Simulation summary

[r2SCAN] tetragonal La₂MnIrN₄ [I4₁/acd]: maximum local magnetic moment = 1.93 μB, net magnetization = 0.00 T, absolute spin polarisation at the Fermi level = 0.00 %, E(lowest non-FM order) − E(FM) = -11 meV per magnetic atom
[r2SCAN] tetragonal MnHfTi₃N₄ [P4/nmm]: maximum local magnetic moment = 2.89 μB, net magnetization = 0.00 T, absolute spin polarisation at the Fermi level = 0.00 %, E(lowest non-FM order) − E(FM) = -47.4 meV per magnetic atom
[r2SCAN] monoclinic Sc₂Co₃Ni₅ [C2/m]: maximum local magnetic moment = 1.84 μB, net magnetization = 0.56 T, absolute spin polarisation at the Fermi level = 52 %, E(lowest non-FM order) − E(FM) = 11 meV per magnetic atom
[r2SCAN+U] monoclinic ZnCo₃Fe₇GeO₁₆ [Cm]: maximum local magnetic moment = 3.98 μB, net magnetization = 1.20 T, E(lowest non-FM order) − E(FM) = -60 meV per magnetic atom